| crystal | symmetry | theory | result |
|---|---|---|---|
| Cl1 F6 Fe1 | #4 | r²SCAN+U+rVV10 shifted to the HSE06 gap | zero-frequency electronic refractive index 1.63; optical permittivity ε$_{opt}$ 2.65; refractive index at 589 nm 1.66; Δn(λ → ∞) 0.192; double refraction for 589 nm light 0.205; V$_d$ 31 |
| CsAg(SeO4)2 | C2/m | r²SCAN shifted to the HSE06 gap | zero-frequency electronic refractive index 2.00; optical permittivity ε$_{opt}$ 3.99; refractive index at 589 nm 2.30; Δn(λ → ∞) 0.420; double refraction for 589 nm light 0.814; threshold energy for direct absorption of 1 per micrometer 2.19 eV |
| C$_{41}$H$_{35}$FeNP$_2$ | #1 | r²SCAN+rVV10 shifted to the HSE06 gap | zero-frequency electronic refractive index 1.85; optical permittivity ε$_{opt}$ 3.43; refractive index at 589 nm 1.91; Δn(λ → ∞) 0.148; double refraction for 589 nm light 0.198; V$_d$ 16 |
| Cs3La2CeSe6 | C2/m, no. 12 | r²SCAN+rVV10 shifted to the HSE06 gap | zero-frequency electronic refractive index 2.05; optical permittivity ε$_{opt}$ 4.19; refractive index at 589 nm 2.11; Δn(λ → ∞) 0.067; double refraction for 589 nm light 0.078; V$_d$ 24 |
| C14H15N3O3 | P-1 | r²SCAN+rVV10 shifted to the HSE06 gap | zero-frequency electronic refractive index 1.86; optical permittivity ε$_{opt}$ 3.45; refractive index at 589 nm 1.95; Δn(λ → ∞) 0.598; double refraction for 589 nm light 0.745; V$_d$ 11 |
| Ce1 Cl4 Cs2 F2 | #12 | r²SCAN+rVV10 shifted to the HSE06 gap | zero-frequency electronic refractive index 1.71; optical permittivity ε$_{opt}$ 2.91; refractive index at 589 nm 1.75; Δn(λ → ∞) 0.103; double refraction for 589 nm light 0.135; V$_d$ 20 |
| C4H2O4N2 | P21/c | r²SCAN+rVV10 shifted to the HSE06 gap | zero-frequency electronic refractive index 1.78; optical permittivity ε$_{opt}$ 3.18; refractive index at 589 nm 1.83; Δn(λ → ∞) 0.404; double refraction for 589 nm light 0.447; V$_d$ 24 |
| potassium indium oxide (K$_3$InO$_3$) | #2 | r²SCAN shifted to the HSE06 gap | zero-frequency electronic refractive index 1.70; optical permittivity ε$_{opt}$ 2.88; refractive index at 589 nm 1.75; Δn(λ → ∞) 0.084; double refraction for 589 nm light 0.100; V$_d$ 18 |
| potassium gallium iodide (K$_2$GaI$_3$) | #71 | r²SCAN+rVV10 shifted to the HSE06 gap | zero-frequency electronic refractive index 2.00; optical permittivity ε$_{opt}$ 3.98; refractive index at 589 nm 2.10; Δn(λ → ∞) 0.059; double refraction for 589 nm light 0.109; V$_d$ 12 |
| sodium calcium vanadium oxide (Na$_2$CaV$_4$O$_{12}$) | #125 | r²SCAN shifted to the HSE06 gap | zero-frequency electronic refractive index 1.95; optical permittivity ε$_{opt}$ 3.79; refractive index at 589 nm 2.00; Δn(λ → ∞) 0.031; double refraction for 589 nm light 0.025; V$_d$ 23 |
| C$_{16}$H$_{17}$NO$_5$S | #2 | r²SCAN+rVV10 shifted to the HSE06 gap | zero-frequency electronic refractive index 1.73; optical permittivity ε$_{opt}$ 3.00; refractive index at 589 nm 1.78; Δn(λ → ∞) 0.214; double refraction for 589 nm light 0.255; V$_d$ 17 |
| Pb2Mg(BO3)2 | C2/m | r²SCAN shifted to the HSE06 gap + SOC | zero-frequency electronic refractive index 2.16; optical permittivity ε$_{opt}$ 4.69; refractive index at 589 nm 2.25; Δn(λ → ∞) 0.176; double refraction for 589 nm light 0.211; V$_d$ 18 |
| gallium aluminum arsenide (GaAl$_2$As$_3$) | #9 | r²SCAN shifted to the HSE06 gap | zero-frequency electronic refractive index 2.96; optical permittivity ε$_{opt}$ 8.79; refractive index at 589 nm 3.30; Δn(λ → ∞) 0.004; double refraction for 589 nm light 0.010; threshold energy for direct absorption of 1 per micrometer 2.40 eV |
| C4H8Br2N4 | P21/c | r²SCAN+rVV10 shifted to the HSE06 gap | zero-frequency electronic refractive index 1.72; optical permittivity ε$_{opt}$ 2.96; refractive index at 589 nm 1.75; Δn(λ → ∞) 0.147; double refraction for 589 nm light 0.156; V$_d$ 37 |
| potassium scandium indium chloride (KScIn$_2$Cl$_6$) | #148 | r²SCAN+rVV10 shifted to the HSE06 gap | zero-frequency electronic refractive index 1.91; optical permittivity ε$_{opt}$ 3.65; refractive index at 589 nm 1.98; Δn(λ → ∞) 0.022; double refraction for 589 nm light 0.025; V$_d$ 19 |
| potassium neodymium terbium selenide (K$_2$NdTbSe$_4$) | #10 | r²SCAN+rVV10 shifted to the HSE06 gap | zero-frequency electronic refractive index 2.30; optical permittivity ε$_{opt}$ 5.27; refractive index at 589 nm 2.45; Δn(λ → ∞) 0.137; double refraction for 589 nm light 0.192; threshold energy for direct absorption of 1 per micrometer 3.26 eV |
| barium yttrium molybdenum oxide (Ba$_2$YMoO$_6$) | #139 | r²SCAN+U shifted to the HSE06 gap | zero-frequency electronic refractive index 2.18; optical permittivity ε$_{opt}$ 4.75; refractive index at 589 nm 2.27; Δn(λ → ∞) 0.065; double refraction for 589 nm light 0.066; threshold energy for direct absorption of 1 per micrometer 2.86 eV |
| lanthanum niobium oxide (LaNb$_3$O$_9$) | #5 | r²SCAN shifted to the HSE06 gap | zero-frequency electronic refractive index 2.19; optical permittivity ε$_{opt}$ 4.81; refractive index at 589 nm 2.27; Δn(λ → ∞) 0.036; double refraction for 589 nm light 0.042; V$_d$ 21 |
| Ba1 Na1 Nb1 O6 Ti1 | #216 | r²SCAN shifted to the HSE06 gap | zero-frequency electronic refractive index 2.26; optical permittivity ε$_{opt}$ 5.09; refractive index at 589 nm 2.36; V$_d$ 15; threshold energy for direct absorption of 1 per micrometer 3.51 eV; theoretical blueshift of the absorption onset from the bandgap 0.45 eV |
| C8H8N2O3 | P-1 | r²SCAN+rVV10 shifted to the HSE06 gap | zero-frequency electronic refractive index 1.80; optical permittivity ε$_{opt}$ 3.24; refractive index at 589 nm 1.86; Δn(λ → ∞) 0.543; double refraction for 589 nm light 0.637; V$_d$ 16 |
| Rb2PbU3S8 | R3m | r²SCAN+rVV10 shifted to the HSE06 gap | zero-frequency electronic refractive index 2.32; optical permittivity ε$_{opt}$ 5.40; refractive index at 589 nm 2.89; Δn(λ → ∞) 0.445; double refraction for 589 nm light 1.120; threshold energy for direct absorption of 1 per micrometer 2.30 eV |
| actinium iodide (AcI$_3$) | #176 | r²SCAN shifted to the HSE06 gap + SOC | zero-frequency electronic refractive index 2.17; optical permittivity ε$_{opt}$ 4.73; refractive index at 589 nm 2.26; Δn(λ → ∞) 0.043; double refraction for 589 nm light 0.048; V$_d$ 18 |
| C12H12ClNO2S3 | P-1 | r²SCAN+rVV10 shifted to the HSE06 gap | zero-frequency electronic refractive index 1.95; optical permittivity ε$_{opt}$ 3.81; refractive index at 589 nm 2.14; Δn(λ → ∞) 0.719; double refraction for 589 nm light 1.078; threshold energy for direct absorption of 1 per micrometer 2.71 eV |
| potassium protactinium vanadium oxide (K$_2$PaV$_2$O$_7$) | #12 | r²SCAN+U shifted to the HSE06 gap | zero-frequency electronic refractive index 2.29; optical permittivity ε$_{opt}$ 5.23; refractive index at 589 nm 1.71; Δn(λ → ∞) 0.678; double refraction for 589 nm light 1.485; threshold energy for direct absorption of 1 per micrometer 1.24 eV |